First-principles data

* reaction IrO(MeCp)* → Ir(MeCp)* + O* on Ir(100): harmonic transition-state theory on r2SCAN+rVV10//rev-vdW-DF2 (remark: the same calculation in rev-vdW-DF2 missed its lab check on barriers) log10 of the reverse rate coefficient in s⁻¹ per surface site at 300 °C, for unit coverages of the reacting species 3.0
* non-crystalline In–Ga–Zn oxide with [In]:[Ga]:[Zn] = 1:4:1, Zn atom (bonded to 4 O; 3.58 Å from the defect) at interstitial H (charge -1; as H on metal; nearest metals Ga at 1.6 Å, Zn at 1.8 Å, Ga at 2.8 Å, Ga at 2.9 Å and In at 3.1 Å): r2SCAN (remark: not checked against measurements; a learned potential made the glass; usually not the lowest form at this charge; includes a lasting rearrangement of the glass; without the cell's charged background, about 0.2 eV higher per unit of positive charge; with the core hole its sign may differ) initial-state Zn 1s binding energy relative to the average for zinc in the defect-free film 0.01 eV, change in the atom's initial-state Zn 1s binding energy on introducing the defect -0.21 eV
* Ag(100) + 24.1 O/nm² (adsorbed on the bare surface), 1.33 nm² cell: r2SCAN+rVV10 (remark: a rebuilt layer, which a real surface needn't reach; the slab may be too thin) broken backbonds per supercell 116
* amorphous In-Ga-Zn oxide (In:Ga:Zn = 2:1:1), O vacancy with one H 2.3 Å away (charge 0; as H on metal; the missing O was bonded to 4 In; the metals nearest to the vacant site are In at 1.9 Å, In at 2.3 Å, In at 2.6 Å, In at 2.8 Å and In at 3.5 Å): HSE06 (remark: not checked against measurements; a learned potential made the glass) energy with respect to the mean of the two adjacent charge states (positive means this state is never stable) 1.07 eV
* monoclinic ZrO2 (P21/c), Hf on Zr's site next to N on O's site, charge +2, at a 3-fold site of O, C1 symmetry: HSE06 at r2SCAN's lattice nitrogen–oxygen bond distance in the defect center 1.370 Å
* dissociation of BH$_2$OC(CF$_3$)(CHC(CF$_3$)(O))* into hfac* and BH$_2$* on the Ru(0001) surface, hfac: hexafluoroacetylacetonate: RPBE//rev-vdW-DF2 (remark: a lower, chelated state may have been missed) E$_a$ from the adsorbed reactant 0.78 eV
* HfF4(100), ligand transfer F* + SiCl2(CH3)2 → Cl* + SiFCl(CH3)2, which hands Cl to a top Hf atom (originally bonded to 6 F), 1.52 nm² cell: RPBE//r2SCAN+rVV10 (remark: not checked against measurements) energy of the deepest well located, relative to the separated reactants 0.07 eV, energy change from the most tightly bound state found to the separated products -0.13 eV
* non-crystalline In–Ga–Zn oxide with [In]:[Ga]:[Zn] = 2:3:1, O atom (bonded to 2 In, 1 Ga and 1 Zn at 1.86 to 2.45 Å), defect-free, quenched sample 8: r2SCAN with semicore states (remark: such values missed their lab check; a learned potential made the glass) ¹⁷O quadrupole coupling C_Q (eQV_zz/h) -1.20 MHz